BaThWN₄ in P2₁/m by r²SCAN → nearest-neighbour bond length d(W–N) 1.82 Å, nearest-neighbour bond length d(Th–N) 2.38 Å, nearest-neighbour bond length d(Ba–N) 2.69 Å